Relaxed structures from a DFT study of B on Ga's site at the Ga core of the 30° Shockley partial in GaAs (F-43m)

They can include metastable forms and reference structures, such as a clean host or a free molecule. Learned potentials proposed many of the starting structures, and made any amorphous part.

The defect in the dipole's cell (As288BGa287, charge +2), relaxed in r2SCAN:
576
Lattice="21.4436 -19.6645 0.9696 20.3312 19.6645 -0.8532 0 0 16.0337" pbc="T T T"
As 12.491 9.41 -0.361
Ga 28.737 10.185 -0.267
As 17.194 6.135 -0.185
As 24.155 6.122 -0.152
Ga 19.514 6.942 -0.153
Ga 26.457 6.938 -0.209
As 19.486 9.398 -0.168
As 26.427 9.387 -0.211
Ga 14.824 10.219 -0.235
Ga 21.802 10.207 -0.163
As 14.849 12.684 -0.206
Ga 24.113 13.476 -0.155
As 21.939 2.856 -0.062
Ga 17.264 3.682 -0.116
Ga 24.254 3.671 -0.079
As 21.803 12.664 -0.128
Ga 17.181 13.491 -0.139
As 24.136 15.932 -0.08
As 17.245 15.951 -0.049
Ga 19.577 16.78 -0.026
As 12.969 -0.459 0.143
Ga 15.214 0.413 0.056
Ga 22.037 0.402 0.053
Ga 26.864 -2.858 0.239
Ga 12.987 -2.922 0.29
As 29.293 -6.934 0.404
As 31.635 -3.583 0.396
Ga 10.731 -6.314 0.473
Ga 31.62 -6.067 0.496
As 10.757 -3.903 0.477
As 8.399 -7.037 0.603
Ga 6.101 -2.905 0.717
Ga 33.976 -2.785 0.863
As 6.139 -0.43 0.858
Ga 3.901 0.444 0.966
As 41.215 -0.42 1.1
Ga 38.924 0.416 1.167
As 4.215 2.886 1.202
As 34.129 -0.328 1.283
Ga 6.579 3.689 1.265
As 6.635 6.146 1.369
As 34.524 6.194 1.545
Ga 34.409 3.763 1.564
Ga 8.98 6.932 1.557
Ga 11.326 10.257 1.618
As 11.426 2.809 1.683
As 13.687 6.132 1.721
Ga 29.932 6.92 1.715
As 29.908 9.375 1.72
As 9.581 -0.625 1.765
Ga 13.743 3.675 1.798
As 27.62 6.14 1.787
Ga 16.014 6.948 1.804
As 15.997 9.407 1.781
As 22.959 9.391 1.838
Ga 18.321 10.216 1.833
Ga 25.27 10.2 1.802
As 25.262 12.652 1.831
As 18.439 2.859 1.912
As 25.44 2.864 1.934
As 32.057 3.103 1.922
Ga 20.754 3.671 1.923
Ga 27.749 3.695 1.874
As 20.68 6.125 1.86
Ga 22.992 6.937 1.851
As 18.335 12.675 1.869
Ga 20.655 13.489 1.886
As 30.046 -0.404 1.957
Ga 25.541 0.412 2.02
As 20.706 15.947 1.972
Ga 23.023 16.776 1.952
As 16.279 -0.416 2.116
As 23.236 -0.411 2.054
Ga 11.764 0.395 2.076
Ga 18.578 0.408 2.072
As 18.722 -16.785 2.211
Ga 21.035 -15.952 2.172
As 21.051 -3.679 2.194
Ga 16.41 -2.871 2.22
Ga 23.366 -2.863 2.197
As 21.106 -13.498 2.255
Ga 16.498 -12.667 2.318
Ga 23.427 -12.68 2.263
As 16.5 -10.22 2.341
As 23.451 -10.222 2.293
Ga 18.811 -9.403 2.296
Ga 25.777 -9.409 2.335
As 25.771 -6.95 2.309
As 18.792 -6.95 2.278
Ga 21.106 -6.134 2.262
As 14.117 -3.71 2.309
As 28.054 -3.672 2.286
Ga 30.372 -2.818 2.326
Ga 14.155 -6.166 2.356
Ga 28.096 -6.13 2.381
Ga 9.557 -3.014 2.407
Ga 32.146 0.693 2.389
As 30.448 -10.255 2.485
Ga 11.874 -9.456 2.474
As 11.862 -7.012 2.499
As 32.79 -6.929 2.536
Ga 7.237 -6.212 2.613
As 7.251 -3.765 2.667
Ga 7.493 0.414 2.746
Ga 35.126 -6.136 2.753
As 35.177 -3.67 2.844
Ga 37.534 -2.885 2.931
As 2.827 -0.423 2.974
Ga 0.543 0.424 3.037
As 37.77 -0.429 3.15
Ga 35.486 0.385 3.252
As 7.792 2.828 3.258
As 35.616 2.867 3.467
Ga 10.168 3.588 3.608
As 10.161 6.073 3.594
Ga 33.333 6.915 3.569
As 12.491 9.409 3.648
B 31.075 3.849 3.702
As 31.049 5.969 3.684
Ga 12.49 6.933 3.699
Ga 28.743 10.208 3.718
As 14.928 2.855 3.846
As 29.093 2.985 3.822
As 17.188 6.128 3.824
Ga 26.465 6.948 3.799
As 19.486 9.398 3.839
As 26.432 9.398 3.795
Ga 14.821 10.226 3.772
Ga 21.804 10.211 3.845
As 14.84 12.693 3.8
As 21.931 2.856 3.935
Ga 17.256 3.673 3.895
Ga 24.237 3.671 3.91
As 24.16 6.126 3.852
Ga 19.509 6.94 3.856
As 21.814 12.67 3.878
Ga 17.172 13.493 3.874
Ga 24.128 13.486 3.851
As 24.179 15.947 3.925
Ga 22.068 0.404 4.045
Ga 28.983 0.464 3.984
As 17.227 15.952 3.97
Ga 19.555 16.778 3.987
As 19.771 -0.417 4.066
As 26.686 -0.367 4.061
Ga 15.057 0.409 4.089
As 22.175 -16.779 4.174
Ga 17.576 -15.953 4.228
Ga 24.507 -15.949 4.182
As 17.577 -3.697 4.22
As 24.556 -3.664 4.223
Ga 19.88 -2.872 4.188
As 12.733 -0.438 4.198
As 17.643 -13.497 4.305
As 24.583 -13.495 4.271
Ga 19.953 -12.675 4.267
Ga 26.916 -12.682 4.333
As 19.971 -10.218 4.296
Ga 22.289 -9.4 4.293
As 15.318 -6.988 4.343
As 22.277 -6.942 4.274
Ga 17.624 -6.153 4.283
Ga 24.6 -6.125 4.298
Ga 12.94 -2.888 4.301
Ga 26.879 -2.827 4.256
As 13.021 -10.299 4.442
As 26.951 -10.22 4.353
Ga 15.326 -9.445 4.356
As 29.299 -6.929 4.41
As 31.655 -3.577 4.401
Ga 29.285 -9.404 4.462
Ga 10.672 -6.149 4.487
Ga 31.627 -6.063 4.503
As 10.637 -3.668 4.499
As 8.387 -7.007 4.602
Ga 6.17 -2.907 4.718
As 6.413 -0.441 4.816
Ga 34.023 -2.822 4.855
Ga 4.088 0.418 4.937
Ga 32.233 0.692 4.868
As 41.141 -0.42 5.127
Ga 38.851 0.421 5.205
As 4.243 2.875 5.202
As 34.353 -0.398 5.285
Ga 6.594 3.679 5.259
As 32.096 3.097 5.407
Ga 34.446 3.763 5.446
As 6.644 6.14 5.366
As 34.536 6.196 5.552
Ga 8.985 6.932 5.559
Ga 11.325 10.258 5.625
As 11.384 2.786 5.714
As 13.674 6.115 5.734
Ga 29.926 6.93 5.673
As 29.904 9.382 5.69
Ga 13.723 3.651 5.816
Ga 27.748 3.697 5.792
As 27.618 6.143 5.799
Ga 16.005 6.939 5.811
As 15.993 9.4 5.786
As 22.958 9.389 5.845
Ga 18.319 10.21 5.839
Ga 25.268 10.196 5.809
As 25.256 12.646 5.844
As 18.444 2.86 5.916
As 25.434 2.865 5.899
Ga 20.758 3.672 5.926
As 20.681 6.126 5.865
Ga 22.994 6.936 5.854
As 18.337 12.67 5.872
Ga 20.658 13.488 5.889
Ga 23.03 16.782 5.945
As 30.259 -0.335 5.967
Ga 18.597 0.408 6.043
Ga 25.501 0.413 6.044
As 20.713 15.947 5.969
As 16.305 -0.421 6.061
As 23.209 -0.413 6.074
As 18.703 -16.782 6.225
Ga 21.022 -15.95 6.187
As 21.048 -3.68 6.206
Ga 16.412 -2.875 6.211
Ga 23.362 -2.865 6.205
As 21.1 -13.495 6.265
Ga 16.504 -12.663 6.321
Ga 23.422 -12.672 6.273
As 23.453 -10.215 6.3
Ga 18.812 -9.402 6.304
Ga 25.78 -9.401 6.345
As 18.791 -6.949 6.291
As 25.781 -6.939 6.316
Ga 14.16 -6.17 6.346
Ga 21.104 -6.135 6.271
As 14.12 -3.715 6.285
As 28.084 -3.647 6.292
Ga 30.408 -2.775 6.325
Ga 11.625 0.384 6.272
As 16.503 -10.216 6.353
Ga 11.874 -9.46 6.439
As 11.865 -7.017 6.435
Ga 28.109 -6.113 6.386
As 30.449 -10.257 6.491
As 32.787 -6.929 6.546
Ga 7.231 -6.223 6.63
Ga 9.523 -3.012 6.623
As 7.226 -3.781 6.713
Ga 35.124 -6.14 6.771
As 35.167 -3.677 6.874
As 2.865 -0.415 6.912
Ga 7.349 0.434 6.946
Ga 37.517 -2.872 6.953
Ga 0.574 0.425 6.991
As 37.695 -0.411 7.207
As 9.515 -0.618 7.253
Ga 35.396 0.446 7.348
As 7.754 2.854 7.288
As 35.535 2.906 7.457
Ga 10.146 3.605 7.631
Ga 31.086 3.736 7.601
As 10.152 6.084 7.606
Ga 33.373 6.994 7.573
As 31.072 6.181 7.682
Ga 12.486 6.935 7.708
As 12.491 9.409 7.656
Ga 28.737 10.187 7.712
As 28.822 2.89 7.836
As 17.193 6.136 7.831
Ga 26.458 6.937 7.813
As 19.485 9.398 7.848
As 26.428 9.386 7.802
Ga 14.824 10.218 7.78
As 14.85 12.682 7.806
Ga 29.004 0.447 7.925
As 14.95 2.853 7.852
As 21.938 2.857 7.938
Ga 17.264 3.683 7.899
Ga 24.253 3.672 7.903
As 24.154 6.124 7.861
Ga 19.514 6.943 7.862
Ga 21.802 10.208 7.854
As 21.802 12.665 7.888
Ga 17.181 13.489 7.878
Ga 24.113 13.477 7.86
As 24.134 15.933 7.937
As 26.706 -0.405 8.036
As 17.246 15.948 7.966
Ga 19.576 16.78 7.991
As 19.732 -0.411 8.082
Ga 15.215 0.413 8.071
Ga 22.036 0.403 8.061
As 22.182 -16.78 8.174
Ga 17.53 -15.957 8.231
Ga 24.514 -15.953 8.18
As 17.565 -3.682 8.229
As 24.546 -3.68 8.228
Ga 19.872 -2.864 8.196
As 12.969 -0.459 8.159
As 17.631 -13.501 8.315
As 24.585 -13.497 8.27
Ga 19.945 -12.682 8.277
Ga 26.921 -12.692 8.334
As 19.967 -10.224 8.304
Ga 22.285 -9.407 8.302
As 22.274 -6.95 8.281
Ga 17.622 -6.138 8.293
Ga 24.596 -6.137 8.304
Ga 12.988 -2.922 8.304
Ga 26.866 -2.855 8.257
As 26.951 -10.228 8.358
Ga 15.338 -9.411 8.365
As 15.315 -6.959 8.354
As 29.294 -6.934 8.419
As 31.643 -3.585 8.415
As 13.03 -10.222 8.45
Ga 29.283 -9.409 8.468
Ga 10.731 -6.314 8.484
Ga 31.622 -6.068 8.513
As 10.757 -3.903 8.49
As 8.399 -7.035 8.601
Ga 6.1 -2.905 8.733
Ga 33.995 -2.811 8.879
As 6.137 -0.429 8.874
Ga 3.899 0.444 8.982
As 41.217 -0.419 9.116
Ga 38.926 0.415 9.18
As 4.211 2.886 9.221
As 34.164 -0.371 9.314
Ga 6.576 3.688 9.283
As 6.633 6.146 9.387
Ga 34.473 3.745 9.522
As 34.526 6.186 9.56
Ga 8.979 6.93 9.574
Ga 11.325 10.253 9.634
As 11.427 2.809 9.7
As 32.177 2.99 9.652
As 13.687 6.132 9.738
Ga 29.912 6.989 9.695
As 29.896 9.427 9.712
As 9.581 -0.626 9.78
Ga 13.744 3.675 9.816
As 27.624 6.135 9.808
Ga 16.014 6.948 9.821
As 15.996 9.407 9.799
Ga 25.272 10.2 9.816
As 25.263 12.652 9.845
As 18.443 2.86 9.925
As 25.391 2.856 9.927
Ga 20.759 3.672 9.932
Ga 27.687 3.681 9.865
As 20.68 6.126 9.875
Ga 22.993 6.935 9.866
As 22.962 9.39 9.853
Ga 18.322 10.214 9.85
As 18.335 12.674 9.886
Ga 20.655 13.488 9.903
As 30.048 -0.411 9.977
Ga 25.524 0.402 10.028
As 20.705 15.947 9.99
Ga 23.022 16.776 9.969
As 16.281 -0.413 10.131
As 23.223 -0.417 10.067
Ga 11.764 0.394 10.092
Ga 18.581 0.41 10.087
As 18.696 -16.784 10.216
Ga 21.016 -15.955 10.186
As 21.046 -3.682 10.209
Ga 16.412 -2.867 10.235
Ga 23.36 -2.87 10.211
As 21.1 -13.501 10.271
Ga 16.495 -12.668 10.333
Ga 23.423 -12.683 10.279
As 23.448 -10.226 10.308
Ga 18.813 -9.404 10.311
As 18.792 -6.95 10.293
As 25.768 -6.956 10.325
Ga 21.105 -6.137 10.276
As 14.118 -3.704 10.324
As 28.053 -3.679 10.303
Ga 30.373 -2.825 10.342
As 16.504 -10.218 10.357
Ga 25.774 -9.414 10.351
Ga 14.158 -6.159 10.371
Ga 28.094 -6.136 10.397
Ga 9.557 -3.015 10.422
Ga 32.17 0.663 10.4
As 30.446 -10.257 10.501
Ga 11.879 -9.444 10.486
As 11.864 -7.001 10.512
As 32.79 -6.934 10.552
Ga 7.239 -6.216 10.622
As 7.252 -3.768 10.68
Ga 35.13 -6.151 10.772
Ga 7.492 0.412 10.762
As 35.187 -3.691 10.863
Ga 37.54 -2.89 10.949
As 2.827 -0.422 10.991
Ga 0.542 0.424 11.053
As 37.787 -0.436 11.169
Ga 35.504 0.365 11.278
As 7.792 2.826 11.275
As 35.598 2.854 11.486
Ga 10.168 3.586 11.625
As 10.161 6.072 11.611
Ga 33.381 6.988 11.583
Ga 31.086 3.831 11.712
As 31.057 6.247 11.701
Ga 12.49 6.931 11.716
As 12.491 9.407 11.666
Ga 28.739 10.219 11.736
As 17.189 6.129 11.842
Ga 26.465 6.947 11.817
As 26.433 9.398 11.812
Ga 14.821 10.222 11.792
As 14.841 12.689 11.823
As 14.933 2.856 11.863
As 28.843 2.853 11.857
Ga 17.262 3.673 11.913
Ga 24.226 3.671 11.927
As 24.16 6.125 11.869
Ga 19.511 6.939 11.873
As 19.488 9.396 11.856
Ga 21.807 10.209 11.862
As 21.816 12.669 11.895
Ga 17.173 13.49 11.893
Ga 24.131 13.486 11.868
As 24.18 15.946 11.942
Ga 28.912 0.373 11.998
As 21.924 2.855 11.952
As 17.228 15.949 11.991
Ga 19.555 16.777 12.006
As 19.77 -0.415 12.083
As 26.627 -0.425 12.076
Ga 15.059 0.411 12.106
Ga 22.066 0.403 12.062
As 22.161 -16.779 12.19
Ga 17.56 -15.963 12.248
Ga 24.497 -15.951 12.199
As 17.58 -3.688 12.236
As 24.532 -3.691 12.239
Ga 19.883 -2.868 12.204
As 12.734 -0.436 12.215
As 17.636 -13.505 12.322
As 24.579 -13.497 12.287
Ga 19.946 -12.682 12.284
Ga 26.913 -12.684 12.35
As 19.965 -10.225 12.313
Ga 22.283 -9.41 12.309
As 22.267 -6.954 12.291
Ga 17.634 -6.141 12.299
Ga 24.588 -6.146 12.314
Ga 12.942 -2.885 12.317
Ga 26.85 -2.87 12.272
As 26.948 -10.223 12.37
Ga 15.351 -9.412 12.372
As 15.33 -6.963 12.36
As 29.296 -6.934 12.427
As 31.657 -3.586 12.419
As 13.052 -10.242 12.459
Ga 29.283 -9.408 12.478
Ga 10.674 -6.145 12.504
Ga 31.626 -6.07 12.519
As 10.638 -3.665 12.516
As 8.386 -6.999 12.619
Ga 6.173 -2.913 12.736
As 6.414 -0.445 12.833
Ga 34.032 -2.848 12.871
Ga 32.248 0.662 12.891
Ga 4.089 0.415 12.954
As 41.146 -0.421 13.148
Ga 38.858 0.419 13.227
As 4.242 2.874 13.215
As 34.37 -0.434 13.301
Ga 6.592 3.678 13.275
As 6.644 6.139 13.383
Ga 34.496 3.75 13.511
As 34.534 6.19 13.57
Ga 8.985 6.931 13.575
Ga 11.325 10.257 13.642
As 11.385 2.785 13.731
As 32.215 2.973 13.709
Ga 29.906 6.996 13.727
As 29.894 9.432 13.732
Ga 13.724 3.65 13.833
Ga 27.68 3.683 13.845
As 13.675 6.115 13.751
As 27.619 6.137 13.815
Ga 16.006 6.937 13.83
As 15.994 9.399 13.805
Ga 25.271 10.196 13.828
As 18.449 2.86 13.937
As 25.385 2.855 13.939
As 20.682 6.125 13.884
Ga 22.994 6.933 13.874
As 22.961 9.387 13.864
Ga 18.32 10.209 13.857
As 25.257 12.646 13.862
As 18.339 12.669 13.891
Ga 20.659 13.487 13.906
As 30.241 -0.355 13.966
Ga 20.764 3.671 13.952
As 20.714 15.946 13.987
Ga 23.031 16.781 13.962
As 16.306 -0.419 14.08
As 23.197 -0.421 14.096
Ga 18.599 0.409 14.062
Ga 25.489 0.401 14.068
Ga 21.01 -15.953 14.208
As 21.042 -3.684 14.224
Ga 16.413 -2.872 14.229
Ga 23.355 -2.873 14.224
As 18.686 -16.782 14.254
As 21.096 -13.498 14.283
Ga 16.501 -12.664 14.339
Ga 23.419 -12.676 14.29
As 23.449 -10.219 14.318
Ga 18.814 -9.403 14.323
As 18.79 -6.95 14.308
As 25.776 -6.947 14.334
Ga 21.103 -6.138 14.29
As 14.121 -3.709 14.303
As 28.075 -3.661 14.307
Ga 30.398 -2.788 14.338
Ga 11.626 0.383 14.29
As 16.505 -10.216 14.37
Ga 25.777 -9.406 14.363
Ga 14.163 -6.163 14.365
Ga 28.104 -6.123 14.404
As 30.448 -10.257 14.508
Ga 11.879 -9.447 14.461
As 11.866 -7.005 14.455
As 32.786 -6.931 14.564
Ga 9.524 -3.013 14.642
Ga 7.234 -6.23 14.656
As 7.227 -3.786 14.733
Ga 35.122 -6.141 14.794
As 35.164 -3.677 14.904
As 2.868 -0.416 14.931
Ga 37.514 -2.874 14.971
Ga 0.577 0.424 15.011
Ga 7.35 0.433 14.962
As 37.693 -0.411 15.225
As 9.516 -0.619 15.271
As 7.755 2.853 15.303
Ga 35.396 0.455 15.358
As 35.541 2.91 15.542
Ga 10.147 3.605 15.647
As 10.152 6.084 15.622
Ga 33.372 6.995 15.589
As 31.072 6.181 15.701
Ga 12.486 6.935 15.725
Ga 31.086 3.738 15.783
Ga 29.004 0.44 15.93
As 14.95 2.853 15.87
As 28.818 2.883 15.858
As 19.732 -0.411 16.103
As 26.704 -0.409 16.054
As 22.185 -16.78 16.188
Ga 24.517 -15.953 16.195
As 17.565 -3.682 16.248
As 24.543 -3.681 16.245
Ga 19.872 -2.864 16.216
Ga 17.535 -15.955 16.282
As 17.633 -13.5 16.335
As 24.586 -13.498 16.287
Ga 19.946 -12.68 16.296
As 19.968 -10.224 16.324
Ga 22.285 -9.407 16.32
As 22.274 -6.95 16.299
Ga 17.622 -6.138 16.31
Ga 24.595 -6.137 16.322
Ga 26.921 -12.692 16.351
As 26.951 -10.227 16.377
Ga 15.338 -9.411 16.381
As 15.315 -6.959 16.372
As 13.03 -10.222 16.468
Ga 29.283 -9.409 16.486
